Simulation summary

When GaCuMg4 (C2/c, no. 15) is calculated with r²SCAN, the energy width ΔE of the hyperbolic window is 0.00 eV and the mean imaginary dielectric constant ε₂ due to interband transitions at wavelengths of 800 to 2500 nm is 64.
When SnPdMg5 (P4/mmm, no. 123) is calculated with r²SCAN, the energy width ΔE of the hyperbolic window is 0.00 eV and the mean imaginary dielectric constant ε₂ due to interband transitions at wavelengths of 800 to 2500 nm is 30.
We ran r²SCAN on SnInZn2Pd4 (P4/mmm, no. 123) and found that its energy width ΔE of the hyperbolic window is 0.00 eV and its mean imaginary dielectric constant ε₂ due to interband transitions at wavelengths of 800 to 2500 nm is 5.8.
We ran r²SCAN on BiPd5As (P4/mmm, no. 123) and found that its energy width ΔE of the hyperbolic window is 0.00 eV and its mean imaginary dielectric constant ε₂ due to interband transitions at wavelengths of 800 to 2500 nm is 27.